Calculated properties

clean Si(001)-2×1, strained by +3.0% in its plane, reaction Ge (second layer) + Si (top layer) → Ge (top layer) + Si (second layer) (direct exchange between the top two layers; the two bonded atoms swap places directly, with no adatom or vacancy to help), 2.51 nm² cell
functional: r2SCAN+rVV10
remark: not checked against measurements; a bare dimer is flat rather than buckled in some state; a higher saddle may lie on the way; a structure isn't fully relaxed; on this stretched face a flat dimer may be lower; other bonds change too
activation energy Ea: 1.74 eV
reverse reaction barrier measured from an intermediate: 2.08 eV

amorphous In-Zn mixed oxide with a molar In-to-Zn ratio of 1:3, Zn atom (bonded to 4 O at 1.87 to 2.03 Å), defect-free, quenched sample 3
functional: LAK on r2SCAN geometries
remark: such values missed their lab check; a learned potential made the glass; the sign means little, as η is near 1
⁶⁷Zn C_Q: -25.3 MHz

amorphous Al2O3 with 7.2×10¹⁴ OH/cm², reaction O-H* + Mo(NtBu)2(NMe2)2 → O-Mo(NtBu)2(NMe2)* + HNMe2 (Mo(NtBu)2(NMe2)2 = bis(tert-butylimido)bis(dimethylamido)molybdenum) at a full inhibitor layer of acetylacetone (enol) (bound by Hacac + OH* → C5H7O2* + H2O; 3.6 per nm²), less one molecule per cell,, 1.11 nm² cell, gas at 10 Pa
functional: transition-state theory on optB88-vdW//r2SCAN+rVV10
remark: not checked against measurements; a lower path may exist; crowded by its periodic images; one patch of a glass that a learned potential made; the slab has a lower form; with estimated vibrations
Arrhenius activation energy for reaction from the adsorbed state (250 °C): 1.97 eV
base-10 logarithm of the unimolecular rate constant from the adsorbed state in s⁻¹ at 250 °C: -10.5

HfO2 (polar orthorhombic, Pca2_1) co-doped with Al on 12.5% and Ce on 6.25% of cation sites, with charge-compensating vacancies on 3.12% of the O sublattice, stress-free, one quasi-random Hf26Al4Ce2O62 cell, single domain, axis 1 the long one and 3 along the polarization as counted from fluorite
functional: PBEsol
remark: not checked against measurements
effective d33,f of a film clamped by its substrate, along c: -7.70 pm/V

TaN(001)/a-HfO2/TaN(001) stack, model's 5 Hf atoms bonded to five O and one N in the amorphous HfO2 in a stack
functional: PBEsol on r2SCAN geometries
remark: atoms' shifts narrowly missed their lab check; one small model of the interface; the shift's zero is unsure by a few tenths of an eV; the frozen core made Hf's shifts 21% too large in test molecules
average initial-state Hf 4f core-level shift relative to the mean line in amorphous HfO2 3 to 5.5 Å from the metal: -0.37 eV
lowest initial-state Hf 4f chemical shift referenced to the mean peak position in amorphous HfO2 between 3 and 5.5 Å from the metal: -0.47 eV
highest Hf 4f binding energy shift in the initial-state approximation, relative to the average binding energy in amorphous HfO2 at 3–5.5 Å from the metal: -0.22 eV

Si vacancy with added 2 H near the interface of SiO2 on Si(001) (model 3), 3.4 Å into the Si from interface 1
functional: HISS
remark: one site in one model; a nearby site is lower; a lower state of another sort isn't counted; includes a wider rearrangement of the stack; not checked against measurements
passivation energy E_pass vs. molecular H2 (EF = Ev + Eg/2 of Si, exothermic if negative): -1.56 eV

gaseous WOI2, name: diiodooxotungsten
functional: ωB97M-V without VV10//ωB97X-D3(BJ)
remark: not checked against measurements
electronic contribution to the mean static polarizability: 17.1 Å³

rhombohedral ZnInGaO4 (No. 160), In-site Sb (Sb_{In}), ordered model, charge +2, no free-carrier scattering, 1e20 defects/cm³
functional: HSE06 (partly with r2SCAN force constants) + T-matrix and Boltzmann transport
remark: the same calculation in r2SCAN missed its lab check on dopants that give free carriers; the defect's scattering is probably a little low; the real, disordered material conducts heat much less well
average inverse relaxation time for phonon-defect scattering at 0.5 THz (force-constant change ΔK only): 0.011 ns⁻¹
average inverse relaxation time for phonon-defect scattering at 1 THz (force-constant change ΔK only): 0.15 ns⁻¹
average inverse relaxation time for phonon-defect scattering at 1.5 THz (force-constant change ΔK only): 0.69 ns⁻¹
average inverse relaxation time for phonon-defect scattering at 2 THz (force-constant change ΔK only): 2.5 ns⁻¹
average inverse relaxation time for phonon-defect scattering at 3 THz (force-constant change ΔK only): 55 ns⁻¹
average inverse relaxation time for phonon-defect scattering at 4 THz (force-constant change ΔK only): 74 ns⁻¹

an adatom of B on free-standing monolayer h-BN
functional: rev-vdW-DF2
lowest-energy charge state for a mid-gap Fermi level: 0.00 e

aqueous conversion of [Fe(C2H4NO2)(OH)(H2O)3]⁺ (octahedral, sextet, ligand bound by 1 amine N and 1 carboxyl O) to [Fe(C2H4NO2)(OH)(H2O)2]⁺ (square pyramidal, sextet, ligand bound by 1 amine N and 1 carboxyl O), balanced by liquid water; ligand, in any protonation state: glycinate
functional: r2SCAN-D4/SMD//B3LYP-D4 with no outer waters
remark: not checked against measurements
ΔG° at 25 °C: 14.2 kJ mol⁻¹

formation of Rh(SiH3)2Cl(CO) from RhCl(CO) and Si2H6 by gas-phase oxidative addition
functional: PBE0-D3(BJ)//ωB97X-D3(BJ)
remark: the same calculation in ωB97M-V missed its lab check on transition metals' reaction enthalpies
ΔH of reaction at 298 K: -236.1 kJ mol⁻¹

one Ru atom on free-standing monolayer 1H-MoS2 with one S vacancy in the top face, under 2% biaxial tensile strain, where it lands from below
functional: r2SCAN+rVV10
Bader charge of Ru: 0.45 e
local magnetic moment on the Ru atom from Hirshfeld partitioning: 1.43 Bohr magnetons
total spin moment of the cell: 2 Bohr magnetons
closest Ru–S distance: 2.26 Å
closest Ru–Mo distance: 2.64 Å

AlN(0001) with its topmost Al atoms 75% NH2-capped and 25% NH3-capped, following MoOCl4 chemisorption via N-H* + MoOCl4 → N-MoOCl3* + HCl, reaction MoOCl3* + H2 → MoHCl3(OH)*, 1.00 nm² cell, gas at 10 Pa
functional: transition-state theory on ωB97M-V//r2SCAN+rVV10
remark: not checked against measurements; the polar slab has an unscreened field; the precursor's own reaction is doubtful; the product can fall back, so it assumes a further step that takes 1 s; the reference surface relaxed to a lower form; with estimated vibrations
log10 of the net turnover frequency in s⁻¹ at 150 °C, neglecting competing reactions: -23.0
log10 of the net turnover frequency in s⁻¹ at 250 °C, neglecting competing reactions: -18.1
log10 of the net turnover frequency in s⁻¹ at 350 °C, neglecting competing reactions: -15.3
log10 of the net turnover frequency in s⁻¹ at 450 °C, neglecting competing reactions: -14.6

gas-phase reaction CoCp(cod) + NH3 → Co(NH2)(cod) + CpH, cod: 1,5-cyclooctadiene
functional: transition-state theory on r2SCAN-D4//PBE0-D3(BJ)
remark: not checked against measurements; the saddle lies below the separated products; a ground state's spin is unsure; the products need a change of spin; the barrier from the reactants' complex may be much higher
log10(k_obs/s⁻¹) under pseudo-first-order conditions, 100 Pa co-reactant, 200 °C: -19.3
log10(k_obs/s⁻¹) under pseudo-first-order conditions, 100 Pa co-reactant, 300 °C: -15.5
log10(k_obs/s⁻¹) under pseudo-first-order conditions, 100 Pa co-reactant, 400 °C: -12.8

one Sn atom filling a single Nb vacancy 0.7 Å beneath the Si-terminated (10-12) facet of NbSi2, Sn relaxes off the site
functional: RPBE on rescaled rev-vdW-DF2 geometries
remark: the same calculation in rev-vdW-DF2 missed its lab check on pure metals
substitutional energy of Sn at the Nb site (reference states: crystalline α-Sn and Nb): 1.55 eV
impurity segregation energy, E(this site) − E(same site type 4.1 Å deep): -3.05 eV

Ru(0001)-p(2×2)-O (θ = 1/4, hcp sites), surface O atom (bonded to 3 Ru, and to Mo of the adsorbate; 0.1 Å above the adsorbate-free surface's top heavy atom) beside reacted MoOCl4 (split into Cl3MoO (on O and Ru) and Cl (on Ru)), coverage 0.99 per nm²
functional: r2SCAN+rVV10
remark: other products may be lower
O-Ru bond length (min): 2.02 Å
largest bond length d(O–Ru): 2.06 Å
oxygen–molybdenum bond distance to the adsorbate: 2.36 Å

Si3H8(ads) on the mixed Ni–Si termination of NiSi(010) (unit cell edges b < a < c)
functional: detailed balance with unit sticking on optB88-vdW//rev-vdW-DF2
remark: the same calculation in rev-vdW-DF2 missed its lab check on binding energies; an adsorbate has partly split; some starts fell apart, so it may be short-lived
common logarithm of the desorption rate coefficient k_des in s⁻¹ at 200 °C: 2.6
common logarithm of the desorption rate coefficient k_des in s⁻¹ at 300 °C: 5.4
common logarithm of the desorption rate coefficient k_des in s⁻¹ at 400 °C: 7.3

SiClF2(a) → SiClF(a) + F(a) on the Si-terminated (10-12) face of TaSi2
functional: rev-vdW-DF2
d(Si–F) at the transition state for the bond being cleaved: 2.13 Å
magnitude of the imaginary frequency at the transition state in the rigid-slab approximation: 57 cm⁻¹
net QTAIM charge on the adsorbate in the transition state: -0.82 e
ΔZPE‡ (forward): -0.03 eV

gas-phase dissociative ionization e⁻ + Fe(CO)3(CNMe) → Fe(CO)2(CNMe) + CO⁺ + 2 e⁻, CNMe: methyl isocyanide
functional: PBE0-D3(BJ)//ωB97X-D3(BJ)
remark: not checked against measurements; the double hybrid and the other functionals disagree; a ground state's spin is unsure
Eth (thermochemical, 0 K): 15.42 eV

gas-phase reaction Y(NEt2)3 → YH(NEt2)2 + EtN=CHMe
functional: PBE0-D3(BJ)
magnitude of the imaginary vibrational frequency at the first-order saddle point: 230 cm⁻¹
r‡(C···H), breaking: 2.232 Å
r‡(Y···N), breaking: 2.379 Å
RTS(Y-H) for bond formation: 2.082 Å

hydroxylated monoclinic HfO2(001), with 7.6 bridging OH per nm², etch step *Hf + *OH + HI(g) → *Hf-I + H2O(g) (HI turning OH into H2O), 1.06 nm² cell
functional: r2SCAN+rVV10
zero-point correction to the activation barrier from the adsorbed state: -0.01 eV
change in zero-point energy from the separated reactants to the transition state: 0.03 eV
zero-point energy change upon adsorption prior to reaction: 0.04 eV
ZPE correction to the reaction energy (separated reactants → separated products): 0.06 eV

gas-phase DEA reaction SnBrI + e⁻ → SnBr⁻ + I
functional: B2GP-PLYP-D3(BJ)//ωB97X-D3(BJ)
remark: not checked against measurements
Eth (thermochemical, 0 K): 1.39 eV

pristine molybdenum (110) substrate, Cl atom (in Cl3Si; bonded to Si) of the adsorbed product of the step SiCl4 → SiCl3* + Cl*, coverage 0.89 per nm²
functional: RPBE ΔSCF on r2SCAN+rVV10 geometries
remark: its lab check passed, but had no case like this; the product may have lower forms; a charge-transfer final state, so the main line may lie higher
Cl 2p3/2 binding energy (referenced to the Fermi level, calibrated to one measured line): 199.27 eV

fully passivated Si(100)-2×1 with one OH on each dimer atom along one side of the row and one H on each along the other, band of the antisymmetric C-H stretch of CH3 bonded to N (the lower in wavenumber of 2 such; 4 modes per cell) at the reacting site after the step O-H* + Hf(NEtMe)4 → O-Hf(NEtMe)3* + HNEtMe, 1.2 nm² cell
functional: r2SCAN+rVV10
remark: the product may have lower forms
average length of the stretching bonds: 1.100 Å
bond-projected interatomic force constant in Cartesian coordinates: 27.6 eV/Å²

amorphous SiO2 with 4.1×10¹⁴ OH/cm², reaction O-[C4H12NSi]* + AlMe3 → O-AlMe2* + [C4H12NSi]Me (AlMe3 = trimethylaluminium) at a full inhibitor layer of bis(dimethylamino)dimethylsilane (bound by SiMe2(NMe2)2 + H* → SiC4H12N* + C2H7N; 2.1 per nm²), less one molecule per cell,, 1.45 nm² cell, gas at 10 Pa
functional: transition-state theory on rev-vdW-DF2//r2SCAN+rVV10
remark: not checked against measurements; one patch of a glass that a learned potential made; the reference layer relaxed to a lower form; the slab has a lower form; with estimated vibrations
log10 of the net turnover frequency in s⁻¹ at 150 °C, neglecting competing reactions: -13.3
log10 of the net turnover frequency in s⁻¹ at 250 °C, neglecting competing reactions: -10.8
log10 of the net turnover frequency in s⁻¹ at 350 °C, neglecting competing reactions: -9.1

Cu/S/Cu sandwich with fcc (111) leads and an S coverage of 7.5 atoms/nm², listed from the bottom up, close-packed rows parallel, the two leads twinned
functional: r2SCAN
remark: an idealized interface; a lower structure may exist
Bader charge transfer per unit area, S (positive when the S donates electrons): -5.8 e/nm²

tetragonal Mo2N (No. 141), Mo-site Si (Si_{Mo})
functional: r2SCAN
remark: not checked against measurements; the host's order may not be its lowest; the perfect host can distort, which makes this less sure; may not be converged with the cell's size
Si impurity formation energy, referenced to bulk Si and bulk Mo: 0.55 eV

SiHBr2 adsorbed on Si/Ti-terminated C54-TiSi2(131) (axes a < b < c)
functional: rev-vdW-DF2
remark: this method missed its lab check; some starts fell apart, so it may be short-lived
formation energy relative to HBr(g), SiH4(g) and H2(g): -3.77 eV

thermal ALD of RhSi on Si-terminated MnP-type RhSi(011) (axes b < a < c) from Rh(acac)3, then Si2H6, doses: 10 Pa for 2 s then 100 Pa for 10 s, with 5 s purges, acac: acetylacetonate
functional: a mean-field microkinetic model on r2SCAN+rVV10//rev-vdW-DF2 (worse than guessing on published processes)
remark: this model missed its lab check; growth from the precursor alone may be false; the model has no sink for the precursor's carbon, so any that stays limits growth; no growth of RhSi, with solid C favoured; that may be false, as this functional puts deposition too far uphill; not yet steady
net Rh GPC at 200 °C: 0.00 atoms/nm²
net Si GPC at 200 °C: 0.00 atoms/nm²

the reaction HI* + O* → OH* + I* on Si-terminated CoSi2(111)
functional: optB88-vdW//rev-vdW-DF2
remark: not checked against measurements
ΔE_rxn (species adsorbed separately): -1.56 eV

CH2NH* → CH2* + NH* on Si-terminated tetragonal WSi2(112)
functional: RPBE//rev-vdW-DF2
remark: not checked against measurements; the surface itself rearranges
ΔE_rxn (species adsorbed separately): -0.42 eV

gaseous (SiMe2O)3, name: hexamethylcyclotrisiloxane
functional: B2GP-PLYP-D3(BJ)//ωB97X-D3(BJ)
IP_vert: 9.40 eV
adiabatic ionisation energy: 9.13 eV